Simulation summary

ZnTe (space group P63/mmc) was studied in r2SCAN+D3(BJ) (remark: doubtful: it includes the strain energy of another functional's geometry), where its ΔE relative to P63mc (form 1) equals 321.7 meV/atom. hexagonal ZnSe (zinc selenide) (space group P6$_{3}$/mmc) was studied in DFT-HSE06 (remark: doubtful: it includes the strain energy of another functional's geometry), where its ΔE relative to P63mc (form 1) equals 332.0 meV/atom.